Computed values

At the r2SCAN level, a silver-on-hafnium substitution in baddeleyite-type HfO2 (charge -3) shows a net Bader charge of one oxygen atom located 2.3 Å from the center of the defect, for the lower-valued of 2 kinds of site there of -1.30 e, an average Bader charge of 2 O atoms 2.3 Å from the defect center (higher-valued of 2 types at that distance) of -1.23 e, a net Bader charge of one oxygen atom located 2.4 Å from the centre of the defect of -1.30 e, a mean Bader charge on the 2 O atoms in the lower-valued of 2 groups at 2.5 Å from the defect centre of -1.32 e, a q_Bader(O) for one atom 2.5 Å from the defect center (higher of 2 distinct values at this distance) of -1.25 e and a Hf Bader charge averaged over 2 atoms located 3.3 Å from the center of the defect of 2.63 e.
According to r2SCAN on r2SCAN+rVV10 geometries, an O atom (in AlClHO; bonded to H and Al; accepting an H bond from O) of the adsorbed product of the step O-AlCl2* + H2O → O-AlCl(OH)* + HCl (earlier: AlCl3 monomer binds at O-H and loses Cl as HCl) on hydroxylated α-cristobalite SiO2(101) (single silanols, 4.9 OH/nm²) (coverage 0.61 per nm²) (remark: the product may have lower forms) has a Bader atomic charge q(O) in the electronic ground state of -1.43 e, an atoms-in-molecules (AIM) charge on O with the core vacancy present and its charge counted of -0.80 e and an adsorbate Bader electron gain in the core-hole state (overstates charge transfer) of 0.12.